formula  symmetry  experiment  theory  result
orthorhombic Ca$_{2}$CoF$_{7}$  Pnma, No. 62  -  r2SCAN+U  calculated least direct gap 2.77 eV
monoclinic Ba$_{2}$BiNbO$_{6}$  C2/m, No. 12  -  DFT-r2SCAN  bulk over shear modulus 2.99; longitudinal sound speed 5.24 km/s; transverse sound speed 2.52 km/s; mean sound speed 2.83 km/s; Debye temperature 336 K; minimum lattice thermal conductivity 0.91 W/(m K)
orthorhombic ThRu$_{2}$SiC  Cmcm, No. 63  -  DFT-r2SCAN  nearest neighbours (Ru–C) 1.88 Å; nearest neighbours (Ru–Si) 2.51 Å; nearest neighbours (Th–C) 2.74 Å
monoclinic CH$_{4}$N$_{6}$  P2$_{1}$/c, No. 14  -  r2SCAN+rVV10  energy of formation 0.07 eV per atom
cubic Rb$_{2}$NaLuCl$_{6}$  Fm$\bar{3}$m, No. 225  -  r2SCAN+rVV10  distance to the next valence band 0.00 eV
monoclinic Ti$_{2}$Pt$_{4}$Zn$_{3}$  C2/m, No. 12  -  DFT-r2SCAN  mean Bader charge (Ti) 1.58 e; mean Bader charge (Pt) -1.06 e; mean Bader charge (Zn) 0.36 e
trigonal Ba$_{2}$Mn$_{2}$AlF$_{11}$  P3$_{2}$, No. 145  -  r2SCAN+U  mean Bader basin volume (Ba) 24.0 Å³; mean Bader basin volume (Mn) 10.3 Å³; mean Bader basin volume (Al) 3.0 Å³; mean Bader basin volume (F) 14.1 Å³
monoclinic calcium metaborate dihydrate  C2/c, No. 15  -  DFT-r2SCAN  hole mass (at 4° from c) 2.1 m_e; hole mass (along b) 4.4 m_e; hole mass (at 4° from the normal to the bc plane) 6.9 m_e
orthorhombic CaBi$_{2}$S$_{4}$  Cmcm, No. 63  -  r2SCAN+rVV10  volume 24.9 Å³ per atom
hexagonal ZrTi$_{2}$B$_{6}$  P6/mmm, No. 191  -  DFT-r2SCAN  quadrupole coupling size (Ti) 14.9 MHz; highest NQR line (Ti) 3.19 MHz; field gradient Vzz (B) -0.37 ×10²¹ V/m²; field gradient's asymmetry (B) 0.43; quadrupole coupling size (B) 0.367 MHz; highest NQR line (B) 0.189 MHz
tetragonal La$_{2}$NiPd$_{3}$Ge$_{4}$  P$\bar{4}$m2, No. 115  -  DFT-r2SCAN  energy of formation -0.81 eV per atom
monoclinic Ti$_{8}$IrSi$_{2}$  C2/m, No. 12  -  DFT-r2SCAN  calculated band gap 0.00 eV
BaAuPuS3  Cmcm  -  DFT-r2SCAN  net moment 0.83 μB per atom
monoclinic RbLiBeBr$_{4}$  P2$_{1}$/m, No. 11  -  r2SCAN+rVV10  volume 27.0 Å³ per atom
monoclinic Cu$_{2}$MgV$_{2}$O$_{8}$  C2/m, No. 12  -  r2SCAN+U  net moment 0.00 μB per atom
triclinic C$_{8}$H$_{9}$BrF$_{3}$NO  P1, No. 1  -  r2SCAN+rVV10  gap slope with pressure -36.0 meV/GPa; calculated gap slope with log volume 0.46 eV; calculated least direct gap slope with log volume 0.05 eV; hydrostatic bulk modulus 12.8 GPa
orthorhombic Ca$_{2}$Rh$_{5}$Sn$_{4}$  Fmmm, No. 69  -  DFT-r2SCAN  nearest neighbours (Rh–Sn) 2.57 Å; nearest neighbours (Ca–Sn) 3.38 Å
orthorhombic KWF$_{6}$  Immm, No. 71  KWF6 (phase not stated): formation enthalpy -2224 kJ/mol (single crystal)  r2SCAN+U  energy of formation -2.93 eV per atom
tetragonal Ca$_{3}$LaMg$_{4}$  P4/mmm, No. 123  -  DFT-r2SCAN  site moments (La) 0.18 μB
orthorhombic Hf$_{2}$Ni$_{3}$Al$_{5}$  Cmc2$_{1}$, No. 36  -  DFT-r2SCAN  calculated band gap with spin-orbit coupling 0.00 eV
Fe3(AsO4)2(O2)4  P1  -  r2SCAN+U shifted to the HSE06 gap  onset of direct absorption at 1 per μm 3.42 eV; calculated onset above band gap 0.16 eV; onset of direct absorption at 10 per μm 3.89 eV; direct absorption at 589 nm 0.00 per μm; efficiency of an ideal solar cell 0.5 μm thick by direct absorption 1.5 %
Heusler Ru$_{2}$MnSb  -  -  DFT-r2SCAN  nearest neighbours (Ru–Mn) 2.69 Å; nearest neighbours (Ru–Sb) 2.69 Å
triclinic C$_{2}$H$_{2}$CuN$_{3}$  P$\bar{1}$, No. 2  -  DFT-HSE06  calculated least direct gap 3.76 eV; calculated band gap with spin-orbit coupling 3.60 eV
orthorhombic LaNpN$_{3}$  Pnma, No. 62  -  DFT-HSE06  calculated least direct gap 2.08 eV
KMg4Mn6O15  Im-3m  -  r2SCAN+U  volume 10.9 Å³ per atom
tetragonal MnRhGeO$_{6}$  P4$_{2}$nm, No. 102  -  r2SCAN+U  magnetisation 0.27 T
rhombohedral SrLa$_{2}$Ag$_{2}$Al$_{7}$  R$\bar{3}$m, No. 166  -  DFT-r2SCAN  shear modulus 48.4 GPa; Young's modulus 119 GPa; Poisson ratio 0.23; density 4.99 g/cm³; hydrostatic bulk modulus 72.1 GPa; universal anisotropy index 0.08
tetragonal Sr$_{2}$RhPdH$_{6}$  I4/mmm, No. 139  -  DFT-r2SCAN  unscreened plasma energy of free electrons 4.17 eV; least unscreened plasma energy over polarisations 3.02 eV; lowest plasmon 2.73 eV; interband onset 0.74 eV; width of clear window above plasmon 0.00 eV; plasmonic quality −ε1/ε2 at 633 nm 1.3
tetragonal lanthanum copper oxysulfide  P4/nmm, No. 129  -  DFT-r2SCAN  bulk modulus 90 GPa
tetragonal La$_{2}$Mg$_{2}$Co  P4/mmm, No. 123  -  DFT-r2SCAN  plasma frequency 3.50 eV; rms Fermi velocity 4.11 ×10⁵ m/s; resistivity times mean free path 18.1 ×10⁻¹⁶ Ω m²; lowest plasma frequency 3.05 eV; highest plasma frequency 3.71 eV; resistivity times mean free path along best axis 16.8 ×10⁻¹⁶ Ω m²
tetragonal Ba$_{2}$PtBiN  P4/mmm, No. 123  -  r2SCAN+rVV10  interband ε2 (0.5 eV) 3.2; interband ε2 (0.75 eV) 3.5; interband ε2 (1 eV) 3.7; interband ε2 (1.25 eV) 4.2; interband ε2 (1.5 eV) 6.4; interband ε2 (2 eV) 5.1
monoclinic Li$_{4}$Co$_{5}$SnO$_{12}$  C2/m, No. 12  -  r2SCAN+U shifted to the HSE06 gap  refractive index at 589 nm (perpendicular to the ab plane) 2.17; refractive index at 589 nm (along a) 2.53; refractive index at 589 nm (along b) 2.57